Calculated properties

TASK gives an O vacancy near the interface of amorphous Al2O3 on bixbyite In2O3(001) (7.3 Å into the bixbyite In2O3 from interface 1, at a site bonded to 4 In) (remark: one site in one model; not converged with the cell's size; the same calculation in HSE06 missed its lab check) a +2/+1 transition level above the VBM of bixbyite In2O3 of 2.30 eV.